First-principles data

Sr₂CuAlO₄ (P4/mmm, No. 123) was studied in DFT-r2SCAN, where its theoretical density equals 5.03 g/cc, its energy relative to competing phases equals 40 meV/atom and its crystal binding energy relative to isolated atoms equals 5.47 eV/atom.
Within DFT-r2SCAN, MgFeScS₄ (Imma, No. 74) is found to have a magnetic moment per atom of 0.00 μ_B/atom.